Computed values

formula & case & theory & remark & ¹⁷O NMR quadrupolar coupling parameter C_Q [MHz] & asymmetry parameter of the nuclear quadrupole interaction \\
\hline
amorphous Ga2O3 & O atom (bonded to 3 Ga at 1.81 to 1.91 Å), pristine structure from quench run 8 & DFT (r2SCAN) & such values missed their lab check; a learned potential made the glass & 6.07 & 0.29 \\